Computed values

According to DFT (PBEsol), Ta3Cr3C2N4 (P3m1) has a calculated bandgap of 0.00 eV.